First-principles data

Compound & Space group & Method & Remark & Result \\
\hline
double perovskite Sr$_2$LuReO$_6$ & - & r²SCAN & - & average volume per atom 13.5 Å³ per atom \\
MgTiNb & P4/nmm & r²SCAN & - & magnitude of C$_Q$(Ti) 8.28 MHz; highest-frequency Ti NQR line 1.77 MHz; electric field gradient (EFG) V$_{zz}$ at niobium nuclei 4.58 ×10²¹ V/m²; (V$_{xx}$ − V$_{yy}$)/V$_{zz}$ at the Nb site 0.00; magnitude of C$_Q$(Nb) 35.5 MHz; highest-frequency Nb NQR line 5.91 MHz \\
AlSnAsO6 & P-31c & r²SCAN & - & electron effective mass for density of states calculations 0.29 m_e; effective DOS N$_c$ (T = 300 K) 3.9e+18 cm⁻³; energy of the next conduction band above the lowest one 2.42 eV; hole mass 3.5 m_e; valence band DOS mass 14 m_e; N$_v$ at 300 K 1.3e+21 cm⁻³ \\
Ca2IrCuAl4 & Amm2 & r²SCAN & - & optical absorption per unit volume of a small spherical particle in water between 400 and 700 nm 21 μm²/μm³; optical absorption per unit volume of a small spherical particle in water between 700 and 1350 nm 6.0 μm²/μm³ \\
Sr$_2$CaPd$_8$Pt & R$\bar{3}$m & r²SCAN & - & optical dielectric constant (real part, 633 nm) -6.4; imaginary part of the dielectric constant at a wavelength of 633 nm 19 \\
TiNb$_5$Sb$_2$ & P$\bar{4}$m2 & r²SCAN & - & interband ε$_2$ at 0.5 eV 78; interband ε$_2$ at 0.75 eV 52; interband ε$_2$ at 1 eV 40; interband ε$_2$ at 1.25 eV 38; interband ε$_2$ at 1.5 eV 37; interband ε$_2$ at 2 eV 27 \\
ZnVP$_2$O$_7$ & P$\bar{1}$ & r2SCAN+U & - & ΔE$_f$ -2.37 eV/atom \\
Sr2AuP & R3m & r2SCAN+rVV10 & - & in-plane electron effective mass m*$_{ab}$ 0.34 m_e; electron effective mass along [001] 0.80 m_e \\
NaIn$_2$AcBr$_6$ & R3 & r2SCAN + SOC & - & valence-band spin splitting 5 meV; conduction band spin-splitting energy 56 meV; spin-splitting coefficient α for conduction electrons 0.31 eV Å \\
SmTeI & Pmmn & r2SCAN+rVV10 & 4f levels left out & calculated band gap 1.69 eV \\
Y$_6$AgAl$_3$ & P2$_1$/m & r²SCAN & - & average volume per atom 25.4 Å³ per atom \\
Y2Se2S & Immm & r2SCAN+rVV10 shifted to the HSE06 gap & - & calculated excess of the optical onset over the energy gap 0.67 eV; E$_{onset}$ (direct absorption, α = 10/μm) 2.95 eV; absorption coefficient at 589 nm from direct transitions 0.00 per μm; photovoltaic efficiency limit of a 0.5 μm film from direct optical transitions 9.0 % \\
CeI₆NaTl₂ & R3, #146 & r2SCAN+U shifted to the HSE06 gap & - & ordinary refractive index at 589 nm 1.96; c-axis refractive index at 589 nm 1.94 \\
In$_3$Sn$_2$Bi$_2$ & Immm & r2SCAN+rVV10 & elastically unstable & elastic tensor component C$_{44}$ -1.1 GPa; elastic tensor component C$_{55}$ -8.4 GPa; elastic tensor component C$_{66}$ 8.7 GPa \\
TiSn$_9$O$_{20}$ & C2/m & r²SCAN & - & dE_g/dP 50.7 meV/GPa; calculated band-gap deformation potential dE_g/d ln V -10.5 eV; inverse volume compressibility 206 GPa \\
Rb$_3$K$_3$CaBr$_8$ & R$\bar{3}$m & r2SCAN+rVV10 & - & ΔE$_f$ -2.04 eV/atom \\